Simulation summary

DFT-PBEsol run on GaAl2N3 (I4/mmm, No. 139), -0.75% (100) biaxial strain finished: electron effective mass = 0.46 m₀